- BaNi2Ge2 (I4/mmm): PET-OMat-S (machine-learned potential) cell volume per atom 21 Å^3/atom
- monoclinic ordered Al₂S₁.₅Se₁.₅ (P2/m): PBE+D3(BJ) electron effective mass m* 0.29 m₀
- ZnSiO3 (Ibam): PBEsol computed bandgap energy 3.4 eV
- orthorhombic ordered Zr₀.₂₅Ti₀.₇₅O₂ (C222): PBE cell volume per atom 12 Å^3/atom
- InGaNSb (R3m), +2.4% biaxial strain in the (10-10) plane, other dimensions held: PBEsol mean density of states in a window of roughly ±0.2 eV centred on EF 0.252 states/eV per atom, avg. in-plane stress (+ = tension) 3.350 GPa
- rhombohedral ordered Ga₀.₇₅Al₀.₂₅P₀.₂₅As₀.₇₅ (R3m), (0001) in-plane biaxial strain of -1%: PBEsol electron effective mass m* 0.07 m₀
- Ca3Ir2CrO9 (Cmcm): r2SCAN net magnetic moment μ 0.1 μ_B/atom
- In2AlP3 (P3m1), on the lattice of In2AlAs3: PET-OMAD-S+D3(BJ) (machine-learned potential) arithmetic mean of the Voigt and Reuss shear moduli 32.90 GPa, VRH Young's modulus 79.78 GPa, C11 94.58 GPa, C12 24.74 GPa, C13 18.30 GPa, C33 104.4 GPa
- Sr2CrReO6 (Fm-3m): PBE (remark: doubtful) cell volume per atom 12 Å^3/atom
- CaCu5-type Cu₅La: PBEsol mean density of states in a window of roughly ±0.2 eV centred on EF 0.661 states/eV per atom
- monoclinic AlIn₂As₃ (Pm): PBEsol (remark: doubtful: the gap is so narrow that the bands may be inverted) electron effective mass m* 0.02 m₀
- monoclinic PtCoGeSi (P2₁), under uniaxial strain of +1.2% in the [100] direction: PBE cell volume per atom 14 Å^3/atom
- rhombohedral GaBAsP (R3m): LDA cell volume per atom 16 Å^3/atom
- rhombohedral NiK₂S₂O₆ (R3̄m): PBE+U highest spin moment of any atom 1.810 μ_B
- tetragonal Mo₂Ta (I4/mmm): r2SCAN mean density of states in a window of roughly ±0.2 eV centred on EF 0.406 states/eV per atom, average vF 7.988 10⁵ m/s
- ordered In₀.₇₅Ga₀.₂₅Se₀.₇₅S₀.₂₅, isolated sheet, biaxially strained in plane by +1.2%: SevenNet-0 (machine-learned potential) ΔE vs. the undeformed cell 1.976 meV per atom, mean in-plane 2D stress (positive = tensile) 0.758 N/m
- trigonal Mg₆S₃Te₂Se (P31m), (0001) in-plane biaxial strain of -0.5%: PET-OMAD-S (machine-learned potential) cell volume per atom 26 Å^3/atom
- cubic TlTi₃C (Pm3̄m), with the lattice vectors of Ti₃AlC: MS2 computed bandgap energy 0.0 eV
- trigonal B₂NSb (P3m1), under biaxial strain of +2% in the (0001) plane, other dimensions fixed: PBE average nearest-neighbor distance 1.810 angstrom, minimum first-shell distance around N 1.547 angstrom, d_max from N to its first coordination shell 1.547 angstrom
- VZr (Pm-3m): PBEsol highest spin moment of any atom 1.640 μ_B
- orthorhombic ordered PbGe₀.₅Si₀.₅O₄ (Cmm2), with the lattice vectors of Sn₂GeSiO₈: SevenNet-l3i5 (machine-learned potential) lowest optical-branch frequency at the BZ center (negative for an imaginary mode) 38.65 1/cm
- tetragonal PbTiO3 (P4mm), +1% biaxial strain in the (001) plane, other dimensions held: PBE (remark: without LO-TO splitting) highest optical phonon frequency at Γ 757 1/cm [experiment: unstrained PbTiO3 (tetragonal, P4mm): highest zone-centre phonon = 794 cm⁻¹ (single crystal, A1(LO3) mode, Raman)]
- TiSiC2 (P3m1), +2% biaxial strain in the (0001) plane: r2SCAN (remark: doubtful) electron effective mass m* 0.91 m₀
- orthorhombic ReMoNb₂S₈ (Pmm2), under uniaxial strain of +1.6% in the [100] direction: GFN1-xTB (tight binding) cell volume per atom 16 Å^3/atom
- orthorhombic AlScYN₃ (Imm2): PBEsol (remark: doubtful) electron effective mass m* 0.28 m₀
- rhombohedral Co₃NiSi₈ (R3̄m), external pressure of 4 GPa: LDA mean density of states in a window of roughly ±0.4 eV centred on EF 0.265 states/eV per atom
- CoNiAl2 (P4/mmm), +2.4% biaxial strain in the (100) plane: LDA mean density of states in a window of roughly ±0.2 eV centred on EF 0.546 states/eV per atom, average vF 4.017 10⁵ m/s, ΔE vs. the undeformed cell 9.413 meV per atom, avg. in-plane stress (+ = tension) 6.016 GPa
- cubic PtCo (Pm3̄m): PBE net magnetic moment μ 1.1 μ_B/atom [experiment: PtCo (L1_0, P4/mmm): saturation moment per atom = 0.95 μB (sample only partially ordered, neutron diffraction)]
- trigonal Ta₃Cr₃C₄ (P3̄m1), external pressure of 5 GPa: PBEsol a-axis lattice constant 3.014 angstrom, cell length c 14.15 angstrom, density 11.14 g/cm3, average nearest-neighbor distance 2.050 angstrom, average distance from the Ta site to its first coordination shell 2.161 angstrom
- M'-YTaO4 (P2/c), +6.75% shear strain between [010] and [100]: SevenNet-0 (machine-learned potential) ΔE vs. the undeformed cell 10.34 meV per atom, σ_shear 3.818 GPa
- orthorhombic Fe₂Mn₂N (Cmmm): PET-OMat-S (machine-learned potential) (remark: without LO-TO splitting) highest optical phonon frequency at Γ 643 1/cm
- hexagonal GaCuLi₆ (P6̄m2): LDA ΔHf -0.1 eV atom⁻¹